{"formula": "Ti-Pd compound Ti₃Pd₅", "sg": "P4/mmm", "case": "substitutional In impurity at the Ti site (InTi) (next to 9 Pd and 5 Ti), 8.33% In", "xc": "OFR2", "density of states within about 0.4 eV of the Fermi energy [states/eV per atom]": 0.650}